Calculated properties

We ran a learned potential, in random cells that it relaxed and DFT didn't on Ti4MoNi3 (Im-3m) (pair: Mo Ni) and found that its E_ord (MLIP energies, cells relaxed with the MLIP and not DFT) is 8 meV per atom.
When tetragonal Cr₃V₃₃B₁₆As₆ (I4, No. 79) (pair: Cr V) is calculated with a learned potential, in random cells that it relaxed and DFT didn't, the E_ord (MLIP energies, cells relaxed with the MLIP and not DFT) is 12 meV per atom.